Computed values

At the r2SCAN level, MgRuZn (space group Imma) (remark: metallic, and in good metals electrons carry most of the heat) shows an electronic thermal conductivity κe at 300 K estimated using the Wiedemann-Franz law of 45 W/m·K, a B/G ratio of 2.20, a longitudinal sound velocity vL of 5.55 km/s, a transverse speed of sound of 2.95 km/s, an average sound velocity of 3.30 km/s, a θD of 393 K and a κL,min of 1.0 W/m·K.

According to r2SCAN+U, Zn₃Mn₂O₇ (space group Cmc2₁, #36) has a dE_g/dP of 21.5 meV/GPa, a calculated volumetric deformation potential of the energy gap of -4.39 eV, a calculated direct band gap deformation potential ∂Eg,dir/∂ln V of -3.08 eV, a slope of ln(magnetic moment) vs. ln(volume) of 0.67 and a bulk modulus B of 204 GPa.

According to r2SCAN, WMnIr₆ (space group P4/mmm, #123) has a mean atomic volume of 14 A^3/atom.

According to r2SCAN, Mg5Pt4Cu (space group P4/mmm) has a CIE L* of 86, a colour parameter a* of 0.00, a CIELAB yellow-blue coordinate b* of 4 and a CIELAB chroma C* of 4.

According to r2SCAN, YPd4Al8 (space group I4/mmm) has a N_4d(EF) of Y in states/(eV·Y atom) of 0.60, a N_4d(EF) of Pd in states/(eV·Pd atom) of 0.17 and a N_3p(EF) of Al in states/(eV·Al atom) of 0.18.

At the r2SCAN+U level, NaCeIn2Cl6 (space group C2/m) shows an E_f of -1.9 eV/atom.

According to r2SCAN, Cu₂Cr₃TaS₈ (space group Pmma, #51) has an occupied S 3p band center relative to the Fermi level of -3.71 eV.

According to r2SCAN+U shifted to the HSE06 gap, Sr₂YCu₂MnO₇ (space group Ima2, #46) has a calculated blueshift of the absorption onset from the bandgap of 0.09 eV, an optical absorption edge at 10 μm⁻¹ (direct transitions only) of 2.72 eV, a linear absorption coefficient (direct transitions, 589 nm) of 0.00 per μm and a limiting efficiency of a 0.5-micrometre-thick solar cell based on the direct absorption spectrum of 16.6 %.

According to r2SCAN, K₃IrF₇ (space group Cm, #8) has an average net Bader charge per K atom of 0.90 e, an average net Bader charge per Ir atom of 2.14 e and an average net Bader charge per F atom of -0.69 e.

At the r2SCAN+U level, Sr₃LaCo₂Ta₂O₁₂ (space group Pm, #6) shows a dE_g/dP of -21.9 meV/GPa, a calculated volumetric deformation potential of the energy gap of 3.50 eV, a calculated direct band gap deformation potential ∂Eg,dir/∂ln V of 3.50 eV, a slope of ln(magnetic moment) vs. ln(volume) of 0.08 and a bulk modulus B of 160 GPa.

According to r2SCAN, SrScAu₂ (space group Fm3̄m, #225) has a mean atomic volume of 23 A^3/atom.

According to r2SCAN, TiNiAs₂ (space group Pnma, #62) has a Fermi-level density of states of 0.49 per eV per atom.

According to r2SCAN+U, Li₄Fe₃Cr₃Sn₂O₁₆ (space group P1, #1) has a Sn 5p orbital occupancy per atom of 0.9, a barycentre of the filled part of the Sn 5p band referenced to the valence band edge Ev of -4.43 eV, an O 2p orbital occupancy per atom of 5.1 and a barycentre of the filled part of the O 2p band referenced to the valence band edge Ev of -3.08 eV.

According to r2SCAN+rVV10, Ca₂GaBiP (space group P2₁/m, #11) has a bare plasma frequency ωpl of 2.17 eV, an rms Fermi velocity ⟨v_F²⟩^(1/2) of 3.50 ×10⁵ m/s, a resistivity–mean free path product (ρλ) of 39.4 ×10⁻¹⁶ Ω m², a smallest principal plasma frequency of 1.50 eV, a maximum plasma frequency of 2.77 eV and a figure of merit ρλ along the optimal transport axis of 26.9 ×10⁻¹⁶ Ω m².

According to r2SCAN, BaAg₄Sn (space group F4̄3m, #216) has a volume-normalised absorption cross-section of a small spherical particle in water over 400–700 nm of 15 μm²/μm³ and a volume-normalised absorption cross-section of a small spherical particle in water over 700–1350 nm of 3.1 μm²/μm³.

According to r2SCAN+rVV10, Na2CeUSe4 (space group P2/m) has an energy separation to the next valence band of the same spin of 0.00 eV.